{"formula": "10 um, 2E16/cm3 doped 3C-C drift region", "xc": "Quantum ESPRESSO (PBE)", "VBR [V]": 811, "E_crit [MV/cm]": 3.18, "electron drift velocity under breakdown conditions [10⁷ cm/s]": 1.66}
{"formula": "10 µm thick, 1×10¹⁶ cm⁻³ doped wurtzite BP drift region", "xc": "VASP (mBJ)", "VBR [V]": 323, "E_crit [MV/cm]": 1.14, "E(αn = 10⁴ cm⁻¹) [MV/cm]": 1.18}
{"formula": "10 µm of 3C-GaN, doped to 2e16 cm⁻³", "xc": "Quantum ESPRESSO (PBE)", "VBR [V]": 288, "base-10 logarithm of the tunnel current density at breakdown [A/cm²]": -2.77, "electron drift velocity under breakdown conditions [10⁷ cm/s]": 1.18, "impact ionisation threshold for holes [eV]": 2.80}